{"compound": "amorphous ternary oxide containing indium and zinc in a mole ratio of 5 to 1", "system": "O atom (neighbours In at 2.08 Å (which has 6 O), In at 2.17 Å (6 O), In at 2.28 Å (5 O), In at 2.29 Å (6 O)), defect-free, quenched sample 7, 1 eV broadening, energy scale calibrated to ZnO's measured peak", "method": "r²SCAN with a full core hole", "remark": "not checked against measurements; a learned potential made the glass", "peak absorption cross section at the oxygen K edge (1st peak out of 2) [Mb]": 1.26, "O K-edge absorption cross section at the 2nd of 2 peaks [Mb]": 0.85}